First-principles data

The chromium interstitial (Cr_i) in niobium(IV) carbide (Fm-3m, cubic) was studied in r²SCAN, where its Bader charge of Cr equals 0.81 e, its magnetic moment of Cr equals 0.7 μB, its relaxation volume equals 17.9 Å³, its shortest Cr-C distance equals 1.92 Å and its shortest Cr-Nb distance equals 2.33 Å.

Interstitial Cr in Mo2C (Pbcn) was studied in r²SCAN, where its Bader charge of Cr equals 0.54 e, its magnetic moment of Cr equals 0 μB, its relaxation volume equals 11.2 Å³, its shortest Cr-C distance equals 2.13 Å and its shortest Cr-Mo distance equals 2.16 Å.

Within r²SCAN, Cr migration by the interstitial mechanism in TiC (Fm-3m) is found to have a Bader charge of Cr (in the lowest state) of 0.90 e, a magnetic moment of Cr (in the lowest state) of 0 μB, a relaxation volume (in the lowest state) of 20.4 Å³, a shortest Cr-C distance (in the lowest state) of 1.84 Å and a shortest Cr-Ti distance (in the lowest state) of 2.25 Å.

Chromium interstitial migration in zirconium monocarbide (Fm-3m, cubic) was studied in r²SCAN, where its Bader charge of Cr (in the lowest state) equals 0.93 e, its magnetic moment of Cr (in the lowest state) equals 0 μB, its relaxation volume (in the lowest state) equals 19.6 Å³, its shortest Cr-C distance (in the lowest state) equals 1.90 Å and its shortest Cr-Zr distance (in the lowest state) equals 2.42 Å.